Crystal  Symmetry  System  Theory  Remark  Result
alpha-Al2O3  R-3c  La on Al's site next to Mg on Al's site, charge -1, atom: Al with 6 O at 1.79 to 1.99 Å, 2.8 Å from the defect  DFT-r2SCAN  -  Bader charge of Al (ground state) 2.51 e; change in the Bader charge of Al (from the perfect crystal) 0.00 e
bare (111)-oriented aluminum surface  -  surface Al atom (bonded to 7 Al, and to N of the adsorbate; level with the adsorbate-free surface's top heavy atom) beside the adsorbed product of the step N2H4 → NHNH2* + H* (N2H4 dissociates at a bond to H), areal coverage of 0.91 per square nanometer  r2SCAN on r2SCAN+rVV10 geometries  the product may have lower forms  Bader charge of Al (ground state) 0.31 e; Bader charge of Al (with the core hole, counting its charge) -1.08 e